DFT results

compound  space group  system  method  remark  result
Ag4Cu  C2/c  (001) surface, 6.9 Å film  r²SCAN+rVV10  -  work function 4.6 eV
YScAgCu  P4mm  neutral Ag-on-Y antisite, 32-atom cell  SG4  -  density of states within about 0.4 eV of the Fermi level 0.803 states/eV per atom
Nb3WMo2Co7  R3m  Ag substituting for Mo (8-fold site), 1 in 8  r²SCAN  doubtful: the average over energy may be far from the value at the Fermi level itself, and can even change the other way  density of states within about 0.4 eV of the Fermi level 1.071 states/eV per atom
Au8Cu3  C2/m  neutral Cu vacancy (next to 12 Au), 33-atom cell  vdW-DF3-opt1  -  density of states within about 0.4 eV of the Fermi level 0.297 states/eV per atom
LaIn6  P4/nbm  -  GGA-PBEsol  doubtful  density of states within about 0.4 eV of the Fermi level 0.270 states/eV per atom
Ti-Ru compound TiRu  -  (110)-oriented film, thickness ~9 Å, Ta replacing the outermost Ti atoms  r²SCAN+rVV10  -  calculated band gap 0.0 eV
K2PtH4  P42/mnm  (100) surface, 11.1 Å film  HSE  -  ionization potential 5.5 eV
Ti-Mo-Al compound Ti₂MoAl  -  (110)-oriented film, thickness ~14 Å, W replacing the outermost Ti atoms  GGA-PBEsol  -  work function 5.0 eV
Ta2MoCo9  P-3m1  neutral Ta vacancy, 36-atom cell  TM  doubtful: the average over energy may be far from the value at the Fermi level itself, and can even change the other way  density of states within about 0.4 eV of the Fermi level 1.087 states/eV per atom
monoclinic Sc-Co compound Sc₅Co  #12  (110) face, 12.4 Å slab  r²SCAN  -  density of states within about 0.2 eV of the Fermi level 1.308 states/eV per atom
tetragonal Rh-Au-In compound Rh₅AuIn₄  #123  substitutional palladium on the rhodium site (next to 8 In and 6 Rh), 1-in-20 replacement  r²SCAN  -  lattice constant a 3.213 Å; lattice constant c 15.85 Å; mean distance from the doped site to its 14 nearest neighbours 2.970 Å; change in volume per atom 0.307 %
RuPdO₄ (ruthenium palladium oxide)  -  (010)-oriented film, film thickness ca. 10 Å, Miller indices {110} in the underlying tetragonal lattice, N substitution at the outermost O positions  GGA-PBEsol  -  calculated band gap 0.0 eV
tetragonal Nb1 Sb1 Si1  #129  (100) face, 3.6 Å slab  GGA-PBEsol  -  surface energy 1.8 J/m2
1T-ZrTe₂  #164  substitutional copper on the zirconium site, 1-in-9 replacement  DFT-LDA  doubtful: it includes the strain energy of another functional's geometry  substitution energy 4.1 eV
monoclinic Cd6 S2 Se1 Te3  #8  -  r²SCAN  -  hole mass (harmonic mean over directions) 0.237 m_e
monoclinic Bi2 S1 Se2  #12  -  r²SCAN+D3(BJ)  -  volume 28 Å³/atom